Simulation summary

WC gives Cl substituting for S in a sheet of SrS2O6 (12.5% Cl) a total spin magnetic moment of the cell of 1 Bohr magnetons and a maximum site-projected spin moment of 0.222 Bohr magnetons.